Computed values

| Formula | Space group | Method | Result |
|---|---|---|---|
| hexagonal InMg2Pd | P6_3/mmc | r2SCAN | mean Bader basin volume (Mg) 7.5 Å³; mean Bader basin volume (Pd) 36.6 Å³; mean Bader basin volume (In) 27.7 Å³ |
| orthorhombic Gd2O9W2 | Cmcm | r2SCAN | mean Bader basin volume (Gd) 14.5 Å³; mean Bader basin volume (W) 8.9 Å³; mean Bader basin volume (O) 13.0 Å³ |